Ga6Mn [No. 63] / PBEsol / ρ_calc 7.260 g/cm³ / mean NN distance 2.504 Å / lattice parameter a 7.504 Å / unit-cell parameter b 6.467 Å / c-axis lattice parameter 8.923 Å / mean bond length between the Ga site and its 11 nearest neighbours 2.791 Å
CdMgSSe [No. 156], +1.5% strain along [1-100], no Poisson relaxation / HSE06 / calculated band gap 2.12 eV